Computed values

transition-state theory on rev-vdW-DF2//r²SCAN+rVV10 (no better than guessing on published processes) predicts that the initial uptake of bis(cyclopentadienyl)ruthenium after the inhibitor acetylacetone (enol) (100 Pa; a layer with a one-molecule gap in each cell wherever it stays) on uncovered TiN(100) vs. amorphous Si₃N₄ functionalized with NH₂ at 4.3/nm² and NH at 4.3/nm² (precursor at 10 Pa) (remark: this method missed its lab check on sticking probabilities; first steps on ideal surfaces, not a film's selectivity; one patch of a glass that a learned potential made; the limits are for a further step that takes 1 s or no time; the slab has a lower form; this approach missed its lab check on selectivity; uptake on TiN(100) may be too low) has a lower limit of log10 of the uptake rate on TiN(100) over that on Si3N4 (150 °C) of -10.8, a lower limit of log10 of the uptake rate on TiN(100) over that on Si3N4 (250 °C) of -10.9, a lower limit of log10 of the uptake rate on TiN(100) over that on Si3N4 (350 °C) of -11.0, a upper limit of log10 of the uptake rate on TiN(100) over that on Si3N4 (150 °C) of -2.5, a upper limit of log10 of the uptake rate on TiN(100) over that on Si3N4 (250 °C) of -1.9 and a upper limit of log10 of the uptake rate on TiN(100) over that on Si3N4 (350 °C) of -1.4.